DFT results

formula & symmetry & system & functional & remark & work function [eV] & lab value \\
\hline
Fe3N2 & Pnma, #62 & (100)-oriented surface, 11.4-Å-thick slab & HISS & doubtful & 3.97 & - \\
GaCu2AsSe4 & I-42m, #121 & (100)-oriented surface, 14.2-Å-thick slab & BEEF-vdW & - & 4.80 & - \\
NiPt2Co & I4/mmm, #139 & (100)-oriented surface, 9.4-Å-thick slab & DFT-PBEsol & - & 5.32 & - \\
ZrCr2S4 & C2/m, #12 & (001)-oriented surface, 5.4-Å-thick slab & DFT-PBEsol & - & 4.81 & - \\
BaSrIn & - & (110) film, about 14 Å thick, with La for the outermost Ba & TASK & - & 2.60 & - \\
AlRu2La2 & Immm, #71 & (100)-oriented surface, 6.0-Å-thick slab & DFT-PBEsol & - & 3.22 & - \\
W3Ta2Si10 & C2/m, #12 & (100)-oriented surface, 12.5-Å-thick slab & DFT-PBEsol & - & 4.65 & - \\
Sn3TeSe3 & P21/m, #11 & (100)-oriented surface, 8.8-Å-thick slab & DFT-r2SCAN & - & 5.03 & - \\
Mo5NbTa4 & P4/mmm, #123 & (110)-oriented surface, 4.5-Å-thick slab & DFT-PBEsol & - & 4.59 & - \\
MnSi2 & I4/mmm & (001) surface, 7.3 Å film & DFT-r2SCAN & doubtful & 4.58 & - \\
PdPtLa2 & - & (11-20)-oriented film, t_film ≈ 8 Å, surface ∥ parent {110}_cubic, outermost La → Lu & SOGGA & - & 3.82 & - \\
epsilon-ditungsten carbide & - & (11-20)-oriented surface, 10.4-Å-thick slab & r²SCAN+SOC & - & 3.86 & W2C (phase not stated): work function = 4.58 eV (Richardson value, A = 190 A/cm2K2, thermionic emission) \\
MgScCu2Ga2 & P-3m1 & (11-20) surface, 4.2 Å film & DFT-PBEsol & - & 4.31 & - \\
Ti3WC4 & I4/mmm, #139 & (100)-oriented surface, 10.7-Å-thick slab & DFT-r2SCAN & - & 3.84 & - \\
Ga4Rh5Ta & P4/mmm, #123 & (110)-oriented surface, 6.2-Å-thick slab & DFT-r2SCAN & - & 4.65 & - \\
InCuLa & P-62m, #189 & (10-10)-oriented surface, 19.3-Å-thick slab & DFT-r2SCAN & - & 2.79 & - \\
AlZn4Au5 & P4/mmm, #123 & (110)-oriented surface, 4.5-Å-thick slab & HISS & - & 4.72 & - \\
Co4ScSb2 & P42/mnm, #136 & (100)-oriented surface, 3.6-Å-thick slab & DFT-HSE06 & - & 4.32 & - \\
Mg3Y3IrZn2 & P-62m & (10-10) surface, 12.3 Å film & r²SCAN+SOC & - & 3.03 & - \\
MgZnGa & P-6m2 & (11-20) surface, 10.8 Å film & PBEsol+D3(BJ) & - & 4.25 & - \\
CuPd2Ca2 & Fdd2, #43 & (100)-oriented surface, 4.8-Å-thick slab & DFT-r2SCAN & - & 3.23 & - \\
AuAsTe4 & C2/m, #12 & (010)-oriented surface, 4.2-Å-thick slab & DFT-PBEsol & - & 4.14 & - \\
TaNi4P2 & P42/mnm & (001) surface, 8.7 Å film & r²SCAN+rVV10 & - & 4.82 & - \\
TiRhCoZn & F-43m & (110) surface, 8.3 Å film & DFT-r2SCAN & - & 4.53 & - \\